Computed values

compound & space group & system & theory & remark & result \\
\hline
ordered Ge0.25Si0.75 & P-4m2, no. 115 & strontium on the silicon site, ordered alloy, Wyckoff 2g, site coordination 2 Si + 2 Ge, d_avg = 2.38 Å & DD-RSH-CAM & may be too deep; a charge may not be stable; this method missed its lab check & trap level Et − Ev (0/-1) 0.63 eV; trap depth Ec − Et (0/-1) 0.26 eV \\
aqueous conversion of [Bi(H3SiO4)(H2O)7]²⁺ (dodecahedral, singlet, ligand bound by 1 O, protonated at O ×3) to [Bi(H3SiO4)(H2O)5]²⁺ (pentagonal pyramidal, singlet, ligand bound by 1 O, protonated at O ×3) & - & balanced by liquid water; ligand, in any protonation state: silicate & r2SCAN-D4/SMD//B3LYP-D4 with no outer waters & not checked against measurements & ΔG⦵ at 25 °C -0.9 kJ mol⁻¹ \\
perovskite SrTiO3 with 1 Ca for Ti and 1 O vacancy in 4 formula units & - & lowest arrangement found, stress-free, space group Cm & r2SCAN+rVV10 & not checked against measurements; the perovskite cell is partly reconstructed & relative contribution of O orbitals to the VB edge 0.95; Ti contribution to the conduction band minimum 0.95 \\
Sn-doped SiGe (F-43m, 2.2×10²⁰ cm⁻³, 0.926% of Si sites substituted) & - & ordered alloy, neutral dopants in a periodic supercell, undoped r2SCAN lattice parameters, without SOC & TASK on r2SCAN geometries & not checked against measurements & Ω_cell × rms electron–dopant matrix element Mkk′ for k and k′ 0.38 Å⁻¹ apart at 0.00 eV from the band edge 35 eV Å³ \\
N on O's site in amorphous In-Ga-Zn oxide (In:Ga:Zn = 1:4:1) & - & at an O site originally bonded to Ga at 1.91 Å, Zn at 1.92 Å, In at 2.44 Å & DD-PBE0 & a learned potential made the glass; not checked against measurements, and a related check on crystals missed; one site in one model & reaction energy for filling the oxygen vacancy with ½N2 (charge state 0 → -1, Fermi level at the CBM, negative if favorable) -1.04 eV; reaction energy for filling the oxygen vacancy with ½N2 (charge state +2 → -1, Fermi level at the CBM, negative if favorable) -1.69 eV \\
reaction tmm* → CH2CCH2* + CH2* on Cu(111) & - & tmm: trimethylenemethane & RPBE//rev-vdW-DF2 & not checked against measurements & energy of reaction with all species adsorbed separately 1.92 eV \\
Ru (0001), bare & - & reaction Al(iBu)3 → C12H26Al* + H* (by C-H scission; Al(iBu)3 = triisobutylaluminium), lateral cell area: 1.57 nm² & rev-vdW-DF2//r2SCAN+rVV10 & not checked against measurements & ΔEr for forming the adsorbed products from the non-interacting reactants, with the surface annealed -2.97 eV \\
α-quartz SiO2(0001) (9.7 geminal silanols per nm²) with adsorbed NO & - & adsorbed as the whole molecule, 0.70 per square nanometre & r2SCAN+rVV10 & this method missed its lab check & electronic adsorption energy ΔE_ads, exothermic negative -0.18 eV \\
180° domain boundary on (11-20) in wurtzite GaP & - & armchair domain wall between opposite polarities, +3% biaxial strain transverse to the polar axis & LDA on r2SCAN+rVV10 geometries & not checked against measurements & areal energy density of the domain wall 237.2 mJ/m²; domain-wall sideways-motion barrier per unit area (entire wall advancing one step) 256.1 mJ/m² \\
alpha-Hf & - & r2SCAN-relaxed structure & PBEsol & - & ballistic conductance per unit area across the (0001) plane 0.601 ×10¹⁵ S/m²; ballistic conductance per unit area across the (10-10) plane 0.518 ×10¹⁵ S/m²; ballistic conductance per unit area across the (11-20) plane 0.528 ×10¹⁵ S/m²; ballistic conductance per unit area across the (10-11) plane 0.536 ×10¹⁵ S/m² \\
wurtzite GaN & P63mc & Cu on Ga's site, charge -1, spin 1/2, about Cs symmetry, nucleus: Cu with 4 N at 1.96 to 2.05 Å, part of the defect and with the most spin & r2SCAN on HSE06 geometries & - & net unpaired spin inside the atomic Voronoi polyhedron 0.612 electrons \\
reaction SnH3(SH)(g) + e⁻ → SnH3⁻(g) + SH(g) & - & - & B2GP-PLYP-D3(BJ)//ωB97X-D3(BJ) & not checked against measurements & thermochemical threshold at 0 K 1.26 eV \\
Ni1 Si1 & Pnma, no. 62 & dissolved Pt, chemical-potential range limited by precipitation of the pure elements or by vacancies forming spontaneously, without other compounds as competing phases & PBEsol on r2SCAN geometries & the same calculation in r2SCAN missed its lab check; may not be converged with the cell's size; this route is in doubt & Q (V_Si mechanism, equilibrium, Ni-rich, from the most stable site) 2.43 eV; equilibrium Ea for Si-vacancy-assisted diffusion from the ground-state site, Si-rich 5.97 eV \\
amorphous WO3 slab with a surface OH density of 4.1 per nm², modeling the native oxide on tungsten & - & reaction butanal → C4H7O* + H* (as an enolate), in-plane cell area 1.46 nm², pressure of the gas 10 Pa & transition-state theory on r2SCAN+rVV10 & this method missed its lab check on sticking probabilities; a lower path may exist; one patch of a glass that a learned potential made; with estimated vibrations & log10 of the frequency factor for reaction of the adsorbed molecule in s⁻¹ at 250 °C 11.7; log10 of the rate constant from the adsorbed state in s⁻¹ at 250 °C -0.4 \\
cation-deficient rocksalt Al0.75Sc0.25N with 6.25% Zr and 2.08% compensating vacancies on the cation sublattice & - & zero stress, one Al32Sc12Zr3N48 special quasirandom structure (SQS) & LDA & the same calculation in r2SCAN+rVV10 missed its lab check & total energy difference with respect to the wurtzite phase 21.1 meV per formula unit \\
gaseous Bi(OH)⁻ & - & doublet, anion of: hydroxobismuth & ωB97X-D3(BJ) & - & Hirshfeld charge on Bi -0.63 e; total Hirshfeld charge on the hydroxido ligand -0.37 e; Hirshfeld spin population on the Bi atom 0.94; Hirshfeld spin population on the hydroxo ligand 0.07 \\
Si(100)-(2×1)-H phase with all dimers doubly occupied as H–Si–Si–H & - & band of the antisymmetric deformation of CH3 bonded to N (8 modes per cell) at the reacting site after the step Si-H* + HfCp(NMe2)3 → Si-Hf(C5H5)(NMe2)2* + HNMe2, lateral cell size 1.2 nm² & rev-vdW-DF2 & not checked against measurements; the product may have lower forms & infrared intensity per cell for polarization perpendicular to the surface 5.0 km/mol \\
La-doped HfO2/SiO2 bilayer on the Si(001) substrate & - & mean line of the regular O atoms inside the amorphous SiO2 on the channel's upper face in a stack & r2SCAN ΔSCF on HSE06 geometries & one small model of the interface & B.E. of the O 1s photoelectron line w.r.t. Ev of Si, after calibration to one measured line 532.43 eV \\
Ba1 Ge3 Rh1 & I4mm, no. 107 & r2SCAN-relaxed structure & r2SCAN + SOC & - & resistivity–mean free path product for transport along a, constant-λ approximation 22.5 ×10⁻¹⁶ Ω m²; ρ₀λ product along c (constant mean free path approximation) 16.7 ×10⁻¹⁶ Ω m²; ρλ (constant λ, from direction-averaged σ) 20.2 ×10⁻¹⁶ Ω m² \\
Pd2 Tl1 & Pnma, no. 62 & r²SCAN geometry, b < a < c setting & PBEsol + Boltzmann transport with a constant mean free path & not checked against measurements & [ρ(B) − ρ(0)]/ρ(0) (orbital, B ⊥ J, mean of three axes, Bλ = 100 T nm) 2.3 %; [ρ(B) − ρ(0)]/ρ(0) (orbital, B ⊥ J, mean of three axes, Bλ = 1000 T nm) 51 %; longitudinal orbital MR (three-axis average, field × mean free path = 100 T nm) 1.6 %; longitudinal orbital MR (three-axis average, field × mean free path = 1000 T nm) 30 % \\
TS2 for Si–N bond cleavage in Si(OH)3–NH2 (silicon nitride cluster model) by OH⁻ in water & - & no further explicit waters, etchant at 1 mol/L, associative path; at this point: Si-N breaks & B3LYP-D4/C-PCM & - & Si–N distance to the leaving group 2.398 Å; imag. freq. (abs. value) 177 1/cm \\
baddeleyite-type HfO2 & - & yttrium on the hafnium site, charge +1, spin 1, about C1 symmetry, nucleus: Hf with 7 O at 2.04 to 2.22 Å, 2.14 Å from the atom with the most spin & DD-PBE0 on HSE06 geometries & a lower, rearranged state exists & net unpaired spin inside the atomic Voronoi polyhedron -0.014 electrons \\
the reaction IrH(CO)4(g) + 4 O3(g) → Ir(s) + 4 CO2(g) + 1/2 H2(g) + 4 O2(g) & - & - & rev-vdW-DF2 & this method missed its lab check, putting depositions too far uphill & ΔEel for the reaction -15.43 eV; ΔrG at 200 °C, pi = 1 bar for every gas -17.26 eV; ΔrG at 300 °C, pi = 1 bar for every gas -17.66 eV; ΔrG at 400 °C, pi = 1 bar for every gas -18.05 eV \\
the reaction Co(tmeda)Cl* → Co(tmeda)* + Cl* on Co/Si-terminated CoSi(100) & - & tmeda: tetramethylethylenediamine & harmonic transition-state theory on optB88-vdW//rev-vdW-DF2 & the same calculation in rev-vdW-DF2 missed its lab check on barriers & log10 k_fwd (s⁻¹) at 200 °C 8.9; log10 k_fwd (s⁻¹) at 300 °C 9.9; log10 k_fwd (s⁻¹) at 400 °C 10.6; log10 of the site-normalized backward rate constant in s⁻¹ at unit coverages, 300 °C 13.1 \\